Computed values

With r²SCAN on HSE06 geometries, we obtain for the complex formed by a substitutional sulfur atom and a substitutional antimony atom (S_Si–Sb_Si) in c-silicon (charge 0, spin 1/2, about C3v symmetry, nucleus: Si with 4 Si at 2.36 to 2.37 Å, 5.87 Å from the atom with the most spin, mean of 6 alike) (remark: the cell is far too small for this state; the isotropic part lacks core polarization) a ²⁹Si isotropic hyperfine coupling constant of -19.5 MHz and a ²⁹Si anisotropic HFCC A_aniso (A∥ = A_iso + 2A_aniso) of -0.49 MHz. With PBEsol on HSE06 geometries, we obtain for the complex formed by a vanadium atom occupying a silicon lattice site and the fluorine interstitial in 4H-silicon carbide in No. 186 (4H polytype, charge -1, spin 1/2, on the hexagonal site of Si, about Cs symmetry, nucleus: Si with 1 F at 1.88 Å and 4 C at 1.91 to 1.94 Å, 3.08 Å from the atom with the most spin, mean of 2 alike) (remark: a mean over unlike nuclei or directions; the isotropic part lacks core polarization) a ²⁹Si isotropic hyperfine coupling constant of -35.6 MHz and a ²⁹Si anisotropic HFCC A_aniso (A∥ = A_iso + 2A_aniso) of -1.94 MHz.